Calculated properties

According to hybrid DFT (HSE06), B₄MnW in Immm, orthorhombic (remark: doubtful: the cell and its end members may not have kept one structure) has an energy relative to the composition-weighted average of MnB₂ and WB₂ in their P6/mmm forms of -97.44 meV/atom.

At the HLE16 level, H₆K₂Ti in P6̄2m, hexagonal (with the lattice vectors of K₂HfH₆) shows a calculated Eg (direct) of 2.845 eV.

According to DFT (r2SCAN), O₃PdSe in P2₁/m, monoclinic (biaxially strained by -0.8% in the (001) plane) has a calculated Eg (direct) of 1.586 eV.

At the hybrid DFT (HSE06) level, Al₅As₄In₂P₃ in R3m, rhombohedral shows a calculated Eg (direct) of 1.805 eV and a directionally averaged hole effective mass (harmonic mean) of 0.306 m_0.